Calculated properties

Calculations on MoCl5 adsorbed on a full inhibitor layer of octylphosphonic acid (bound by OctPO3H2 → OctPO3H2*; 4.5 per nm²), less one molecule per cell, on a-Al$_{2}$O$_{3}$ with a surface OH coverage of 7.2 per nm² (supercell area of 1.11 nm²) with transition-state theory on optB88-vdW//r2SCAN+rVV10 (remark: not checked against measurements; one patch of a glass that a learned potential made; the reference layer relaxed to a lower form; the slab has a lower form; with estimated vibrations) yield an Arrhenius E$_{a}$ for molecular desorption at 400 °C of 1.12 eV, a lg(k$_{des}$/s⁻¹), molecular desorption, T = 250 °C of 5.7, a lg(k$_{des}$/s⁻¹), molecular desorption, T = 400 °C of 8.1 and a lg(k$_{des}$/s⁻¹), molecular desorption, T = 550 °C of 9.6. Calculations on HfCl4 adsorbed on a full inhibitor layer of (dimethylamino)trimethylsilane (bound by SiMe3(NMe2) → SiC5H14N* + ½ H2; 1.9 per nm²), less one molecule per cell, on clean c-TaN(100), distorted (supercell area of 1.54 nm²) with transition-state theory on rev-vdW-DF2//r2SCAN+rVV10 (remark: not checked against measurements; its electronic state is in doubt; the ideal slab's distortion is peculiar to this cell; with estimated vibrations) yield an Arrhenius E$_{a}$ for molecular desorption at 250 °C of 2.63 eV, a lg(k$_{des}$/s⁻¹), molecular desorption, T = 150 °C of -13.4, a lg(k$_{des}$/s⁻¹), molecular desorption, T = 250 °C of -7.4 and a lg(k$_{des}$/s⁻¹), molecular desorption, T = 350 °C of -3.3. Calculations on tetrakis(tert-butoxo)hafnium adsorbed on bare amorphous HfO2 (1.19 nm² cell) with transition-state theory on HSE06-D3(BJ)//r2SCAN+rVV10 (remark: not checked against measurements; crowded by its periodic images; one patch of a glass that a learned potential made) yield an Arrhenius E$_{a}$ for molecular desorption at 250 °C of 3.77 eV, a lg(k$_{des}$/s⁻¹), molecular desorption, T = 150 °C of -21.1, a lg(k$_{des}$/s⁻¹), molecular desorption, T = 250 °C of -12.5, a lg(k$_{des}$/s⁻¹), molecular desorption, T = 350 °C of -6.7 and a lg(k$_{des}$/s⁻¹), molecular desorption, T = 450 °C of -2.5. Calculations on tricarbonyl(trimethylenemethane)ruthenium adsorbed on Si(100)-(2×1), with one OH and one H on each dimer, and every OH on the same side of the row (1.18 nm² cell) with transition-state theory on HSE06-D3(BJ)//r2SCAN+rVV10 (remark: not checked against measurements) yield an Arrhenius E$_{a}$ for molecular desorption at 250 °C of 0.51 eV, a lg(k$_{des}$/s⁻¹), molecular desorption, T = 150 °C of 11.3 and a lg(k$_{des}$/s⁻¹), molecular desorption, T = 250 °C of 12.4. With transition-state theory on r2SCAN+rVV10, we obtain for tricarbonyl(trimethylenemethane)ruthenium adsorbed on hydroxylated hexagonal La2O3(0001), with 10.0 OH per nm² (1.20 nm² cell) (remark: not checked against measurements; includes a rearrangement of the surface; the slab has a lower form; the surface has many forms, and lower ones may exist) an Arrhenius E$_{a}$ for molecular desorption at 250 °C of 0.65 eV, a log10(A$_{des}$ / s⁻¹) for molecular desorption at 250 °C of 17.1, a lg(k$_{des}$/s⁻¹), molecular desorption, T = 150 °C of 9.4, a lg(k$_{des}$/s⁻¹), molecular desorption, T = 250 °C of 10.9, a lg(k$_{des}$/s⁻¹), molecular desorption, T = 350 °C of 11.9 and a lg(k$_{des}$/s⁻¹), molecular desorption, T = 450 °C of 12.6. With transition-state theory on r2SCAN+rVV10, we obtain for HfCl4 adsorbed on a full inhibitor layer of benzenethiol (bound by PhSH → C6H5S* + ½ H2; 2.0 per nm²), less one molecule per cell, on clean tungsten (110) surface (supercell area of 1.48 nm²) (remark: not checked against measurements; with estimated vibrations) an Arrhenius E$_{a}$ for molecular desorption at 250 °C of 3.13 eV, a log10(A$_{des}$ / s⁻¹) for molecular desorption at 250 °C of 18.3, a lg(k$_{des}$/s⁻¹), molecular desorption, T = 150 °C of -19.0, a lg(k$_{des}$/s⁻¹), molecular desorption, T = 250 °C of -11.9 and a lg(k$_{des}$/s⁻¹), molecular desorption, T = 350 °C of -7.0. With transition-state theory on optB88-vdW//r2SCAN+rVV10, we obtain for AlCl3 adsorbed on a full inhibitor layer of aniline (bound by aniline → C6H6N* + ½ H2; 2.6 per nm²), less one molecule per cell, on clean molybdenum (110) surface (supercell area of 1.54 nm²) (remark: not checked against measurements; with estimated vibrations) an Arrhenius E$_{a}$ for molecular desorption at 250 °C of 2.97 eV, a lg(k$_{des}$/s⁻¹), molecular desorption, T = 150 °C of -18.5, a lg(k$_{des}$/s⁻¹), molecular desorption, T = 250 °C of -11.7 and a lg(k$_{des}$/s⁻¹), molecular desorption, T = 350 °C of -7.1. Calculations on (1,3-cyclohexadiene)(methylcyclopentadienyl)iridium adsorbed on a full inhibitor layer of (dimethylamino)trimethylsilane (bound by SiMe3(NMe2) + H* → SiC3H9* + C2H7N; 0.7 per nm²) on methylated amorphous SiO2 (a model of SiOCH), with 2.8 Si-CH3 and 1.4 OH per nm² (1.45 nm² cell) with transition-state theory on optB88-vdW//r2SCAN+rVV10 (remark: not checked against measurements; one patch of a glass that a learned potential made; the slab may have a lower form; with estimated vibrations) yield an Arrhenius E$_{a}$ for molecular desorption at 250 °C of 0.78 eV, a lg(k$_{des}$/s⁻¹), molecular desorption, T = 150 °C of 9.0, a lg(k$_{des}$/s⁻¹), molecular desorption, T = 250 °C of 10.8 and a lg(k$_{des}$/s⁻¹), molecular desorption, T = 350 °C of 12.0. Calculations on HfCl4 adsorbed on a full inhibitor layer of (dimethylamino)dimethyl(3,3,3-trifluoropropyl)silane (bound by SiMe2(C2H4CF3)(NMe2) → SiC7H15NF3* + ½ H2; 1.9 per nm²), less one molecule per cell, on clean ruthenium (0001) surface (supercell area of 1.57 nm²) with transition-state theory on r2SCAN+rVV10 (remark: not checked against measurements; with estimated vibrations) yield an Arrhenius E$_{a}$ for molecular desorption at 250 °C of 3.14 eV, a log10(A$_{des}$ / s⁻¹) for molecular desorption at 250 °C of 17.6, a lg(k$_{des}$/s⁻¹), molecular desorption, T = 150 °C of -19.8, a lg(k$_{des}$/s⁻¹), molecular desorption, T = 250 °C of -12.6 and a lg(k$_{des}$/s⁻¹), molecular desorption, T = 350 °C of -7.8. With transition-state theory on optB88-vdW//r2SCAN+rVV10, we obtain for tetrakis(dimethylamido)hafnium adsorbed on a full inhibitor layer of pyridine (bound by pyridine → C5H4N* + H*; 2.0 per nm²) on amorphous MoO$_{3}$ with 4.1 OH/nm² (model of the native oxide on Mo) (supercell area of 1.46 nm²) (remark: not checked against measurements; one patch of a glass that a learned potential made; with estimated vibrations) an Arrhenius E$_{a}$ for molecular desorption at 250 °C of 1.21 eV, a lg(k$_{des}$/s⁻¹), molecular desorption, T = 150 °C of 4.7, a lg(k$_{des}$/s⁻¹), molecular desorption, T = 250 °C of 7.5 and a lg(k$_{des}$/s⁻¹), molecular desorption, T = 350 °C of 9.3. With transition-state theory on rev-vdW-DF2//r2SCAN+rVV10, we obtain for bis(ethylcyclopentadienyl)ruthenium adsorbed on a full inhibitor layer of 1,3-diisopropylimidazol-2-ylidene (bound by IiPr → C9H15N2* + ½ H2; 1.7 per nm²) on bare TiN(100) slab (supercell area of 1.78 nm²) (remark: not checked against measurements; with estimated vibrations) an Arrhenius E$_{a}$ for molecular desorption at 250 °C of 0.70 eV, a lg(k$_{des}$/s⁻¹), molecular desorption, T = 150 °C of 9.8, a lg(k$_{des}$/s⁻¹), molecular desorption, T = 250 °C of 11.5 and a lg(k$_{des}$/s⁻¹), molecular desorption, T = 350 °C of 12.5. Calculations on MoCl5 adsorbed on a full inhibitor layer of ethanol (bound by EtOH + OH* → C2H5O* + H2O; 3.4 per nm²), less one molecule per cell, on amorphous WO3 with 4.1 OH per nm² (a model of tungsten's native oxide) (1.46 nm² cell) with transition-state theory on HSE06-D3(BJ)//r2SCAN+rVV10 (remark: not checked against measurements; one patch of a glass that a learned potential made; with estimated vibrations) yield an Arrhenius E$_{a}$ for molecular desorption at 400 °C of 1.07 eV, a lg(k$_{des}$/s⁻¹), molecular desorption, T = 250 °C of 7.3, a lg(k$_{des}$/s⁻¹), molecular desorption, T = 400 °C of 9.7 and a lg(k$_{des}$/s⁻¹), molecular desorption, T = 550 °C of 11.1. Calculations on (2,4-dimethylpentadienyl)(ethylcyclopentadienyl)ruthenium adsorbed on a full inhibitor layer of acetic acid (bound by AcOH → C2H3O2* + ½ H2; 6.7 per nm²), less one molecule per cell, on clean copper (111) surface (supercell area of 1.48 nm²) with transition-state theory on optB88-vdW//r2SCAN+rVV10 (remark: not checked against measurements; with estimated vibrations) yield an Arrhenius E$_{a}$ for molecular desorption at 250 °C of 0.79 eV, a lg(k$_{des}$/s⁻¹), molecular desorption, T = 150 °C of 9.5, a lg(k$_{des}$/s⁻¹), molecular desorption, T = 250 °C of 11.3 and a lg(k$_{des}$/s⁻¹), molecular desorption, T = 350 °C of 12.5. With transition-state theory on r2SCAN+rVV10, we obtain for dicarbonyl(cyclopentadienyl)cobalt adsorbed on a full inhibitor layer of acetylacetone (enol) (bound by Hacac → C5H7O2* + ½ H2; 2.7 per nm²) on clean cobalt (0001) surface (supercell area of 1.47 nm²) (remark: not checked against measurements; with estimated vibrations) an Arrhenius E$_{a}$ for molecular desorption at 250 °C of 0.45 eV, a log10(A$_{des}$ / s⁻¹) for molecular desorption at 250 °C of 17.2, a lg(k$_{des}$/s⁻¹), molecular desorption, T = 150 °C of 11.7 and a lg(k$_{des}$/s⁻¹), molecular desorption, T = 250 °C of 12.8. With transition-state theory on rev-vdW-DF2//r2SCAN+rVV10, we obtain for MoCl5 adsorbed on a full inhibitor layer of aniline (bound by aniline → C6H6N* + ½ H2; 2.4 per nm²) on bare Ta(110) (1.23 nm² cell) (remark: not checked against measurements; the adsorbed precursor is ionized, so this holds only at about one per cell; with estimated vibrations) an Arrhenius E$_{a}$ for molecular desorption at 400 °C of 1.87 eV, a lg(k$_{des}$/s⁻¹), molecular desorption, T = 250 °C of -1.2, a lg(k$_{des}$/s⁻¹), molecular desorption, T = 400 °C of 2.9 and a lg(k$_{des}$/s⁻¹), molecular desorption, T = 550 °C of 5.4.